Simulation summary

La4GeAs2 (I-42d), Al substituting for As, 1 in 8 by DFT-LDA -> DOS within ~0.4 eV of EF 0.772 states/eV per atom
Ta2NbW5 (P2/m), Hf substituting for Ta (next to 2 Nb, 2 Ta and 4 W), 12.5% Hf by HSE -> DOS within ~0.4 eV of EF 0.513 states/eV per atom
Nb4MoGe3 (#140) by GGA-PBEsol -> DOS within ~0.4 eV of EF 0.581 states/eV per atom, Voigt–Reuss–Hill shear modulus 108.5 GPa, Young's modulus (Voigt–Reuss–Hill average) 276.7 GPa, elastic modulus C11 380.7 GPa, elastic modulus C12 141.7 GPa, elastic modulus C13 111.2 GPa
PdAu2Al6 (#12), neutral vacancy on the Au sublattice (V_Au), supercell size: 45 atoms by DFT-LDA -> DOS within ~0.4 eV of EF 0.334 states/eV per atom
Cu3AsS4 (#215), Nb at the Cu position (Nb_Cu), 1 out of 12 by mBEEF (remark: doubtful: the average over energy may be far from the value at the Fermi level itself, and can even change the other way) -> DOS within ~0.4 eV of EF 0.329 states/eV per atom
Au4InSn2 (#55) by GGA-PBEsol (remark: doubtful) -> DOS within ~0.4 eV of EF 0.318 states/eV per atom
Zr3Ta3Al2C4 (#156), neutral vacancy on the Ta sublattice (V_Ta) (site 1 of 3), supercell size: 36 atoms by HSE -> DOS within ~0.4 eV of EF 0.199 states/eV per atom
Hf3Ta2S3Se7 (#156), As at the S position (As_S) (site 2 of 3), 1 out of 9 by r²SCAN+D3(BJ) -> DOS within ~0.4 eV of EF 0.331 states/eV per atom
HfTiGe (#157), Ta at the Hf position (Ta_Hf), 1 out of 9 by MS-PBEl -> DOS within ~0.4 eV of EF 0.542 states/eV per atom
Ba3In5 (#194) by HSE -> DOS within ~0.4 eV of EF 0.423 states/eV per atom
ZrPdNiSn (#216), neutral antisite Ni on the Sn sublattice (Ni_Sn), supercell size: 32 atoms by GGA-PBEsol -> DOS within ~0.4 eV of EF 0.561 states/eV per atom
MnAl12 (#204) by LAK -> DOS within ~0.4 eV of EF 0.250 states/eV per atom